DFT results

We ran PBE0-D3(BJ) on the gas-phase reaction GaH2(SiH3) → GaH2 + SiH3 and found that its Ga-Si bond distance to the departing ligand in the reactant complex is 2.401 Å, its sum of Wiberg-Mayer bond orders to the leaving ligand is 0.99, its relaxed stretching force constant of the bond being broken is 137 N/m, its Q_Bader(L), L = leaving ligand, reactant geometry is -0.11 e and its electronic dissociation energy to unrelaxed fragments is 294 kJ/mol.